First-principles data

Q: What does GGA-PBEsol give for BaSb3 in P21/c?
A: The volume is 34.7 Å³ per atom.